DFT results

Formula, Space group, Theory, Lowest optical phonon at the zone centre (negative if imaginary) [cm⁻¹]
trigonal yttrium scandium gold germanide YScAu2Ge2, "P3m1, #156", DFT-HSE06, 70.37